Calculated properties

Within ωB97M-V//r2SCAN+rVV10 with a CCSD(T) cluster correction, the etch step (*O)3Si(OH) + HF(g) + MeOH(g) → (*O)3SiF + CH3OH(g) + H2O(g) (HF replacing OH, with MeOH as the proton's relay) on α-cristobalite SiO2(101) with 4.9 single silanols per nm² (1.63 nm² cell) (remark: not checked against measurements) is found to have a coadsorption energy of the two molecules before reaction (negative = bound) of -1.28 eV, a reaction energy ΔE = E(separated products) − E(separated reactants) of -0.33 eV, a reaction energy to the adsorbed products, referenced to the separated reactants, excluding desorption of -1.35 eV and an E_des,total (both gaseous products) of 1.02 eV.